DFT results

With r2SCAN+rVV10, we obtain for a freestanding (-111)-oriented monoclinic Hf0.5Zr0.5O2 (P21/c) thin film with a thickness of 8 cation layers (alternating Hf/Zr layers, 4 substitution(s) of 2 F for one O per 44 Å² cell on each side) (remark: the same calculation in HSE06 missed its lab check; the k-mesh can miss a band edge) an ionization energy from the bulk VBM averaged over both surfaces of 9.59 eV.